* amorphous SiO2 with 4.1 OH/nm², reaction O-[C5H13O2Si]* + Hf(MeCp)2Me(OMe) → O-Hf(MeCp)2(OMe)* + [C5H13O2Si]Me (Hf(MeCp)2Me(OMe) = methoxo(methyl)bis(methylcyclopentadienyl)hafnium) at a full inhibitor layer of trimethoxy(propyl)silane (bound by Si(nPr)(OMe)3 + H* → SiC5H13O2* + CH4O; 2.8 per nm²), less one molecule per cell,, 1.45 nm² supercell: optB88-vdW//r2SCAN+rVV10 (remark: not checked against measurements; one patch of a glass that a learned potential made; the separated products may be too high; the slab has a lower form) reaction energy from the separated reactants to the separated products -0.55 eV
* hydroxylated m-ZrO2(001) with 7.5 bridging OH groups per nm², reaction O-H* + Zr(NMe2)4 → O-Zr(NMe2)3* + HNMe2 (first ligand exchange), 1.07 nm² surface cell: HSE06-D3(BJ)//r2SCAN+rVV10 (remark: not checked against measurements) energy of reaction from isolated reactants to isolated products, at the best site identified -2.97 eV
* reaction ScCp2* → Sc(Cp)* + (Cp)* on Al/Sc-terminated Al3Sc(111): RPBE//rev-vdW-DF2 (remark: this method puts whole depositions too far uphill) energy change of the surface reaction, each species adsorbed on its own -0.24 eV
* NH3* dissociation to NH2* + H* on Br/Mo(110) with 6.2 Br atoms/nm², surface cell area 1.12 nm²: r2SCAN+rVV10//rev-vdW-DF2 (remark: not checked against measurements) energy change of the surface reaction, each species adsorbed on its own -0.67 eV